First-principles data

compound  space group  case  theory  remark  result
BaPbBr2F2  P4mm  -  DFT-HSE06  -  ΔH_f -2.50 eV/atom
orthorhombic ZrTa₂C  #65  interstitial H atom (Hᵢ)  DFT-r2SCAN  -  binding energy for single-H insertion 0.87 eV; relaxation volume of one H interstitial 0.8 Å³; change in total magnetic moment of the cell on adding one H atom 0.00 μB
orthorhombic BaTe₂O₆  #63  -  DFT-HSE06  -  theoretical minimum direct energy gap 3.98 eV
orthorhombic CsLaCdTe₃  #63  -  DFT-HSE06  -  theoretical E_gap 2.41 eV
orthorhombic Sc₇InAl₂₄N₃₂  #35  -  r²SCANh  -  theoretical E_gap 4.13 eV
triclinic BaSrLaBiO₆  #2  -  DFT-HSE06  -  ΔH_f -2.39 eV/atom
Y2GaTe  P63/mmc  -  r²SCAN+rVV10  -  volumetric mass density 5.58 g/cm^3; E_compound − E_competing phases 184 meV atom⁻¹; cohesive energy 4.58 eV/atom; DOS at E_F 0.49 per eV per atom
monoclinic NaTaN₂ (1 1 1)  #13  -  DFT-r2SCAN  -  surface energy γ 0.94 J/m^2
MgHg3Te4  P-43m  against: CdTe  G0W0@r²SCAN  -  theoretical QP gap at the G0W0 level 0.80 eV
rhombohedral SrNi₃  #166  -  DFT-r2SCAN  the magnetic order is undecided  maximum local moment m_max 0.54 μB; J_s 0.20 T; magnitude of the spin polarization at the Fermi level 58 %; min(E_non-FM) − E_FM 1 meV per magnetic atom
Ba7SnW16O48  Cm  -  r²SCAN+U  the magnetic order is undecided  magnetic moment per atom 0.22 μ_B/atom
BaZnOTe  P63mc  -  r²SCAN+rVV10  -  volumetric mass density 5.65 g/cm^3; E_compound − E_competing phases 34 meV atom⁻¹; cohesive energy 4.17 eV/atom